Computed values

[PBEsol+DMFT] Mg5MnS6 (C2/m, monoclinic), Se on the S site (site 1 of 2), dopant: Se, 4.17%: largest lasting magnetic moment of any d shell in the paramagnetic regime = 4.798 Bohr magnetons, maximum instantaneous local moment of a d shell = 4.819 Bohr magnetons
[GGA-PBEsol] Ni2In3(11-20) surface (P-3m1, trigonal), 6.5 Å thick film: surface energy σ = 1.13 J m-2
[r²SCAN] WInO4 (Cmmm, orthorhombic), neutral vacant W site, 24-atom simulation cell: density of states N(E) averaged over approximately E_F ± 0.4 eV = 0.527 states/eV per atom
[MS-PBEl] Pb2Sn3HgTe6 (P-1, triclinic), neutral vacant Te site (next to 2 Hg, 1 Pb and 3 Sn), relative to the pure elements, supercell of 36 atoms (remark: doubtful: it includes the strain energy of another functional's geometry): E_form = 0.41 eV
[HSE] Ti8AlSb2(001) surface (C2/m, monoclinic), 12.7 Å thick film: density of states N(E) averaged over approximately E_F ± 0.2 eV = 0.672 states/eV per atom
[BEEF-vdW] WMo2VTe8 (P3m1, trigonal), neutral vacant Te site (site 2 of 8), relative to the pure elements, supercell of 36 atoms (remark: doubtful: it includes the strain energy of another functional's geometry): E_form = 1.90 eV
[HSE] Bi3Sb5O14 (P1, triclinic): R at 589 nm = 17.06 %, optical constant n at 589 nm = 2.407, absorption index k at 589 nm = 0.000, optical constant n at 193 nm = 2.380, absorption index k at 193 nm = 1.209
[HSE] Hf2Pt3(001) surface (I4/mmm, tetragonal), 14.6 Å thick film (remark: doubtful): density of states N(E) averaged over approximately E_F ± 0.2 eV = 0.671 states/eV per atom
[r²SCAN] Rh3NiZn4 (P4/mmm, tetragonal), Ga on the Zn site (14-fold site), dopant: Ga, 25%: density of states N(E) averaged over approximately E_F ± 0.4 eV = 0.430 states/eV per atom
[mBEEF] RbK2NbO4 (I-42m), (100) surface, 14.8 Å film: calculated smallest direct gap = 3.349 eV
[r²SCAN] Mo4Pd7Pt (C2, monoclinic): average nearest-neighbor distance around Pt (CN = 12) = 2.762 Å, average nearest-neighbor distance around Pd (CN = 12) = 2.763 Å
[GGA-PBEsol] GdAlO3 perovskite (Pnma, orthorhombic), Cd on the Al site, dopant: Cd, 25% (remark: doubtful: the run may have ended in a false, metastable or unconverged electronic or spin state): total spin magnetic moment of the cell = 29 Bohr magnetons